Within PET-MAD-S 1.6 (machine-learned potential), orthorhombic YRh2GaBC in Fmm2, #42 (remark: doubtful: the cell and its end members may not have kept one structure) is found to have an enthalpy of mixing ΔH_mix from the I4/mmm end members YRh2B2C and YRh2Ga2C of 0.084 meV/atom.